DFT results

Crystal  Symmetry  System  Theory  Remark  Result
gaseous AlF3(CO)  -  name: carbonyltrifluoroaluminium  ωB97M-V//ωB97X-D3(BJ)  -  anion relaxation energy (E_relaxed − E_neutral geometry) -1.11 eV
amorphous InGaZnO4 (cooled at 270 K/ps)  -  In atom (bonded to 5 O; to 6 O without the defect; 2.09 Å from the defect) at an O vacancy holding one H (charge +1; as H on metal; the missing O was bonded to 2 In and 1 Ga; nearest metals Ga at 1.9 Å, In at 2.1 Å, In at 2.5 Å, Ga at 3.5 Å and In at 3.5 Å)  HSE06 on r2SCAN geometries  such values missed their lab check, which had only other elements; a learned potential made the glass  ¹¹⁵In C_Q 336 MHz
gaseous Sn(SMe)4  -  name: tetrakis(methanethiolato)tin  binary-encounter-Bethe (BEB) theory on Hartree-Fock orbitals with an ωB97M-V threshold  not checked against measurements  total electron-impact ionization cross section at 10 eV 1.06 Å²; total electron-impact ionization cross section at 12 eV 3.25 Å²; total electron-impact ionization cross section at 15 eV 7.17 Å²; total electron-impact ionization cross section at 20 eV 14.2 Å²; total electron-impact ionization cross section at 30 eV 23.4 Å²; total electron-impact ionization cross section at 50 eV 30.0 Å²
iridium (Ir)  Fm-3m, no. 225  substrate-free layer, 1.11 nm thick, parallel to the (111) plane, 5 atomic planes, ordered array of 7.8 H adatoms per nm² on the upper surface  r2SCAN meta-GGA  this method missed its lab check on elements' work functions  WF (avg. of top and bottom faces) 5.55 eV
bare MgO(100)  -  Cl atom (bonded to Mo, and to Mg of the surface) of intact adsorbed MoO2Cl2, coverage 0.71 per nm²  r2SCAN+rVV10  a bond of the surface opens  r(Cl-Mo) 2.45 angstrom; adsorbate–substrate bond distance d(Cl–Mg) 2.56 angstrom; height h above the top non-H atom of the adsorbate-free slab 2.6 angstrom
hydrolysis of the B-O bond in B(OH)₂-OSi(OH)₃ (a borosilicate glass cluster model) by water in aqueous solution  -  associative reaction in pure water with 3 more waters included explicitly, alternative to the lowest route found  LC-ωPBE-D3(BJ)/SMD//B3LYP-D4  this method missed its lab check  overall free-energy barrier ΔG‡ (25 °C, largest climb from the reactants or any earlier minimum) 54.2 kJ mol⁻¹
gaseous PH2Br⁺  -  doublet, cation of: bromophosphine  ωB97X-D3(BJ)  -  ω_1 (harmonic, 6 modes in ascending order) 522 cm-1; ω_2 (harmonic, 6 modes in ascending order) 688 cm-1; ω_3 (harmonic, 6 modes in ascending order) 716 cm-1; ω_4 (harmonic, 6 modes in ascending order) 1055 cm-1; ω_5 (harmonic, 6 modes in ascending order) 2488 cm-1; ω_6 (harmonic, 6 modes in ascending order) 2537 cm-1
hydroxylated m-HfO₂(-111) with 2.3 terminal and 2.3 bridging OH groups per nm²  -  reaction O-H* + SiCl4 → O-SiCl3* + HCl (first ligand exchange), 1.31 nm² surface cell  r2SCAN+rVV10  this method missed its lab check on barriers; a higher saddle may lie on the way; no saddle was found  Ea from the start of the path 1.51 eV